Computed values

compound	symmetry	system	method	remark	formation energy per atom [eV atom⁻¹]
ReVS₂Se₂	P6̄m2	-	r2SCAN+rVV10	doubtful: it includes the strain energy of another functional's geometry	-0.63
CBr₃F₃Si	C2/m	-	rVV10	-	-1.33
Ba3SrFe2Se9	P3m1	-	PBEsol	not the ground state	-1.01
CaMgY₂O₈	Cm	-	MACE-MPA-0 (machine-learned potential)	-	-2.46
Be₈HfZr₃	Fmmm	-	PET-MAD-S 1.6 (machine-learned potential)	-	-0.20
Sr₂Pt₃AuPb₄	P4̄m2	-	SCAN	doubtful: it includes the strain energy of another functional's geometry	-0.58
In₄SiGeS₁₀	P1	-	PBEsol	-	-0.47
SrCaNI	P6₃mc	-	PET-OMat-S (machine-learned potential)	-	-1.20
La3RhTe2	I4/mmm	-	r2SCAN+SOC	-	-1.45
Bi₂Sb₂Se₃Te₃	R3m	-	PBEsol	doubtful: it includes the strain energy of another functional's geometry	-0.25
Ca₂PdAu₃In₂	P3m1	-	HSE06	-	-0.67
K₃SiF₇	P4/mbm	-	PBEsol	-	-3.07
HfZrSeS5	Pm	-	MACE-MPA-0 (machine-learned potential)	doubtful: it includes the strain energy of another functional's geometry	-1.17
Ca₂Pd₃As	R3̄m	-	r2SCAN	-	-0.82
SrLaRu₂Pb₂	P4mm	-	r2SCAN+SOC	-	-0.30
SrNi₂Ge₂	I4/mmm	-	PBEsol	-	-0.55
Mg₂PtSn	Cmc2₁	-	r2SCAN	-	-0.62
Hf3Pd4Si4	Immm	-	r2SCAN	-	-0.86
MnP-type tungsten phosphide	Pnma	-	MACE-MPA-0 (machine-learned potential)	-	-0.42
NaPbSb	P6₃mc	-	PBEsol	-	-0.18
Sn₃Zr₂SSe₉	P3m1	-	r2SCAN+rVV10	-	-0.90
BaPdCl₆	R3̄m	-	rev-vdW-DF2	-	-1.36
Zr₂SbP	P6₃/mmc	-	LDA	doubtful: it includes the strain energy of another functional's geometry	-1.25
In₃AlSb₂As₂	P3m1	-	PET-MAD-S 1.6 (machine-learned potential)	-	-0.30
NaInGa₄Se₈	P4̄2m	-	r2SCAN	-	-0.77
BeCu₂GeS₄	I4̄	-	SOGGA	-	-0.53
Pb₂SnHgTe₄	Cmmm	-	TM	doubtful: it includes the strain energy of another functional's geometry	-0.24
AgGaSO	Pc	50% unlike-species pairs, P1 ordering	r2SCAN+D4	doubtful: it includes the strain energy of another functional's geometry	-0.99
Rb₅AgAs₂	R3̄m	-	HSE06	-	-0.35
Nb4Zn3	P6/mmm	-	PET-OMat-S (machine-learned potential)	-	-0.07
BaScGeF	P4/nmm	-	SG4	-	-1.82
Mo3Au	Pm-3n	-	PBEsol	-	0.12